First-principles data

- Fe2 O6 Sc1 Sn1 in R3, neutral Sc_i defect, 40-atom cell: DFT (PBEsol) DOS within ~0.4 eV of E_F 0.565 states/eV per atom, total spin moment per cell 0.025 Bohr magnetons, maximum spin magnetic moment on a single atom 3.320 Bohr magnetons
- Sr2MgAg in Fm-3m: rSCAN DOS within ~0.4 eV of E_F 0.789 states/eV per atom
- NiMoB in P4/nbm: HISS DOS within ~0.4 eV of E_F 0.455 states/eV per atom
- C4 Ni1 Sc3 in Immm, Ti_Sc defect (8-fold site), 1 in 12: HSE06 hybrid DFT DOS within ~0.4 eV of E_F 0.180 states/eV per atom
- Au1 Hf2 Ta1 in P4/mmm, neutral Va_Ta defect, 32-atom cell: r2SCAN+rVV10+SOC DOS within ~0.4 eV of E_F 0.838 states/eV per atom
- Ge4 Si1 Sn1 in P1, neutral Va_Sn defect (next to 4 Ge), 24-atom cell: DFT-LDA DOS within ~0.4 eV of E_F 0.176 states/eV per atom
- W3MoO8 in Cm, neutral O vacancy (site 4 of 8), 36-atom cell: r2SCAN meta-GGA DOS within ~0.4 eV of E_F 0.257 states/eV per atom
- Ag2 F7 K3 in Ccce, neutral Va_Ag defect, 24-atom cell: r2SCAN meta-GGA DOS within ~0.4 eV of E_F 0.350 states/eV per atom
- Ag4 Bi1 Sb1 in F-43m: HSE06 hybrid DFT DOS within ~0.4 eV of E_F 0.330 states/eV per atom
- La2 Mg1 Ni3 Sb4 in P-4m2, neutral Va_Sb defect (site 1 of 3), 30-atom cell: HSE06 hybrid DFT DOS within ~0.4 eV of E_F 0.282 states/eV per atom
- Al5 Ir1 Rh4 in P4/mmm, neutral Va_Al defect (site 2 of 3), 40-atom cell: MS-PBEl DOS within ~0.4 eV of E_F 0.192 states/eV per atom
- Ni2Ge in P63/mmc: DFT-LDA DOS within ~0.4 eV of E_F 0.539 states/eV per atom
- TiMoSi2C4 in P3m1: r2SCAN+D3(BJ)-ATM DOS within ~0.4 eV of E_F 0.322 states/eV per atom
- Al1 Ga1 La1 Pd1 in R3m, Cd_Ga defect, 1 in 8: r2SCAN meta-GGA DOS within ~0.4 eV of E_F 0.664 states/eV per atom
- CoAl in P213: DFT-LDA DOS within ~0.4 eV of E_F 0.962 states/eV per atom
- N1 Ti2 in P-3m1: r2SCAN+rVV10 DOS within ~0.4 eV of E_F 0.746 states/eV per atom
- Mn5Co6Ge in Immm, neutral Mn vacancy (site 1 of 3), 24-atom cell: r2SCAN meta-GGA DOS within ~0.4 eV of E_F 0.760 states/eV per atom, spin polarization near the Fermi level 7.48 %, total spin moment per cell 45.12 Bohr magnetons, maximum spin magnetic moment on a single atom 3.265 Bohr magnetons
- N8 Ta1 Y3 Zr3 in R-3m: optB88-vdW DOS within ~0.4 eV of E_F 0.161 states/eV per atom
- Ta in Im-3m, Co substituting for Ta, 1 in 32: r2SCAN meta-GGA (remark: doubtful) DOS within ~0.4 eV of E_F 1.149 states/eV per atom
- C2 P1 S3 Y6 in C2/m: DFT (PBEsol) DOS within ~0.4 eV of E_F 0.163 states/eV per atom
- Ta3Ir in Pm-3n, Pt substituting for Ir, 1 in 8: OFR2 DOS within ~0.4 eV of E_F 0.606 states/eV per atom
- B1 Ni1 Rh2 Y1 in P2/m, Mn_Ni defect, 1 in 6: DFT (PBEsol) DOS within ~0.4 eV of E_F 0.250 states/eV per atom, spin polarization near the Fermi level -34.21 %, total spin moment per cell 2.811 Bohr magnetons, maximum spin magnetic moment on a single atom 2.313 Bohr magnetons
- Co2 Ga3 Sr1 in Cmcm, neutral Va_Sr defect, 24-atom cell: optB88-vdW DOS within ~0.4 eV of E_F 0.707 states/eV per atom
- Al4 Co2 Pt1 Ru1 in C2/m, Ni_Co defect, 1 in 8: DFT (PBEsol) DOS within ~0.4 eV of E_F 0.357 states/eV per atom